Calculated properties

Calculations on the reaction Ru(tmm)(CO)3* + O* → Ru(tmm)(CO)2* + CO2* on Ru(0001) (tmm: trimethylenemethane) with rev-vdW-DF2 (remark: this method missed its lab check; only an estimate, as no saddle converged) yield an activation energy relative to the separately adsorbed reactants of 1.52 eV.